Calculated properties

crystal, space group, system, method, remark, result
ZnTe, F-43m, "Sn on Zn's site, net spin 1 μB at charge +1 and 0 μB at charge 0", HISS, this method missed its lab check, transition level above valence band (+1/0) 1.23 eV; transition level below conduction band (+1/0) 1.40 eV
Zn₄SeS₃, P-43m, "Ge-on-S substitution (Ge_S), alloy with an ordered atomic arrangement", G0W0@r2SCAN + r2SCAN relaxation energies, an unsure finite-size correction; the host's gap may be too narrow; not converged with the cell's size; not checked against measurements, transition level above valence band (+4/+1) 0.57 eV
PbZrO3, Pbam, Cr on Zr's site, DFT-HSE06, less sure for a partly filled d or f shell; a charge may not be stable; the host's gap is unsure; this method missed its lab check, transition level above valence band (-2/-4) 3.69 eV; transition level below conduction band (-2/-4) 0.23 eV
baddeleyite (zirconium(IV) oxide), -, "Nb-on-Zr substitution (Nb_Zr), total magnetic moment 0 μB for q = +1 and 1 μB for q = 0", HISS, this method missed its lab check, transition level above valence band (+1/0) 4.19 eV; transition level below conduction band (+1/0) 1.95 eV
c-elemental silicon, -, "Pt–Te defect pair (Pt_Si–Te_Si), total magnetic moment 1 μB for q = +1 and 0 μB for q = 0", DFT-r2SCAN, the spin is unsure; this method missed its lab check, transition level above valence band (+1/0) 0.44 eV; transition level below conduction band (+1/0) 0.33 eV
amorphous La₂O₃ with one added Rh atom, -, "energetically preferred site of each cell, arithmetic mean over cells", HSE06 on r2SCAN geometries, not checked against measurements; a learned potential made the glass, transition level above valence band (+3/+2) 1.33 eV; transition level above valence band (+2/+1) 1.96 eV; transition level above valence band (+1/-1) 3.08 eV
cubic Sc2O3, Ia-3, As on O's site, r2SCAN with HSE06 band edges, an unsure finite-size correction; the carriers may be the host's own; a charge may not be stable; the host's gap may be too narrow; this method missed its lab check, transition level above valence band (+7/+5) 0.38 eV; transition level below conduction band (+7/+5) 5.32 eV
Zn₃MgSe₄, P-43m, "Be-on-Mg substitution (Be_Mg), alloy with an ordered atomic arrangement", DD-RSH-CAM, a charge may not be stable, transition level above valence band (+2/0) 0.07 eV; transition level below conduction band (+2/0) 3.30 eV
β-Si3N4, P63/m, "B on Si's site next to C on Si's site, net spin 1 μB at charge 0 and 0 μB at charge -1, in a metastable form at charge -1", DFT-r2SCAN, the pair isn't bound at some charges; this method missed its lab check, transition level above valence band (0/-1) 1.08 eV; transition level below conduction band (0/-1) 3.91 eV
4H-carborundum, P6₃mc, "N–N defect pair (N_C–Nᵢ), quasi-cubic C site, spin moment 0 μB in charge state +2 and 1 μB in charge state +1", HISS, the pair isn't bound at some charges; this method missed its lab check, transition level above valence band (+2/+1) 0.61 eV; transition level below conduction band (+2/+1) 3.08 eV
wurtzite GaN, P63mc, "Al on Ga's site next to a vacancy of Ga, net spin 2 μB at charge +1 and 3 μB at charge 0, in a metastable form at charge +1", DFT-r2SCAN, may be a broken-symmetry spin state; the spin is unsure; this method missed its lab check, transition level above valence band (+1/0) 0.02 eV; transition level below conduction band (+1/0) 2.34 eV
monoclinic hafnium(IV) oxide, -, "Ca–Ti defect pair (Ca_Hf–Ti_Hf), lowest-energy configuration for each charge state", DFT-HSE06, the pair may not be bound; its two charges lie on unlike sites or axes; not checked against measurements, transition level above valence band (-2/-3) 4.38 eV; pressure coefficient of the transition level's height above the valence band (-2/-3) 23 meV/GPa; pressure coefficient of the transition level's depth below the conduction band (-2/-3) -22 meV/GPa